{"compound": "TaPdZn2", "space_group": "P4/mmm, tetragonal", "system": "(110) facet, slab thickness = 8.1 Å", "method": "r²SCAN+SOC", "E_vac − E_F [eV]": 4.51}
{"compound": "La4HfAs5", "space_group": "I4, tetragonal", "system": "(100) facet, slab thickness = 18.8 Å", "method": "TASK", "E_vac − E_F [eV]": 2.55}
{"compound": "SrIrNiSb2", "system": "(100)-oriented film, with a thickness of about 11 Å, orientation given in the ordered crystal's own axes", "method": "DFT-r2SCAN", "E_vac − E_F [eV]": 3.98}
{"compound": "SrCu2Si2", "space_group": "I4/mmm, tetragonal", "system": "(100) facet, slab thickness = 8.3 Å", "method": "SOGGA", "E_vac − E_F [eV]": 3.80}
{"compound": "VAu3", "space_group": "P4/nmm, tetragonal", "system": "(110) facet, slab thickness = 4.4 Å", "method": "DFT-PBEsol", "E_vac − E_F [eV]": 5.00}
{"compound": "Sr6ZnBi2", "space_group": "P-62m, hexagonal", "system": "(10-10) facet, slab thickness = 15.3 Å", "method": "DFT-r2SCAN", "E_vac − E_F [eV]": 2.51}
{"compound": "Sc3Ir2Ga4", "system": "(001)-oriented film, ~14 Å thick, indexed on the ordered crystal's axes, outermost Ga replaced by Al", "method": "DFT-r2SCAN", "E_vac − E_F [eV]": 4.30}
{"compound": "YNi2Zn", "space_group": "Pmma, orthorhombic", "system": "(001) facet, slab thickness = 19.6 Å", "method": "SG4", "E_vac − E_F [eV]": 3.38}